formula  symmetry  method  formation enthalpy [eV atom⁻¹]
Ti2MoC2  #12  r2SCAN meta-GGA  -0.66
2H-CuScO2  -  r2SCAN meta-GGA  -2.59
CsMgTl11  #12  r²SCAN+rVV10  -0.04
2H-BaMnO3  P63/mmc  HSE06 hybrid DFT  -2.31